Simulation summary

TiNbSiC (P-6m2); LDA; mean density of states in a window of roughly ±0.2 eV centred on E$_{F}$: 0.521 states/eV per atom
Mg$_{3}$N$_{2}$ (P6$_{3}$/mmc), -1.5% (0001) biaxial strain; LDA; frequency of the lowest Γ-point optical mode (negative values denote imaginary frequencies): 138.1 cm⁻¹
Pd$_{3}$Ga$_{2}$ (I4/mmm); PBEsol+DMFT; calculated energy band gap: 0.00 eV
Mg4HgZnTe6 (P3m1); TASK; effective mass of electrons: 0.18 m0
Cu$_{2}$B$_{2}$S$_{3}$Se (C2), -1% (001) biaxial strain; TASK; calculated energy band gap: 2.12 eV
MnFe2Al2In (I4/mmm); LDA (remark: doubtful: it includes the strain energy of another functional's geometry); mixing enthalpy with respect to P4/mmm MnFe$_{2}$Al$_{3}$ and P4/mmm MnFe$_{2}$In$_{3}$: 42.27 meV atom⁻¹
ZnAsP (I2$_{1}$2$_{1}$2$_{1}$); HSE06; heat of formation: -0.19 eV/atom
TiTa$_{2}$AlC$_{2}$ (P6$_{3}$/mmc); optPBE-vdW; mean density of states in a window of roughly ±0.4 eV centred on E$_{F}$: 0.295 states/eV per atom